First-principles data

1. clean diamond(001)-2×1, neutral N atom on C's site, 1.01 nm² cell: r2SCAN+rVV10 (remark: a carrier lies partly on the slab's underside; includes a rearrangement of the surface; its electronic state is in doubt; the reference's carrier lies at the surface, so it depends on that one's depth) mean length of the N atom's bonds to the host (in the ninth atomic layer) 1.56 Å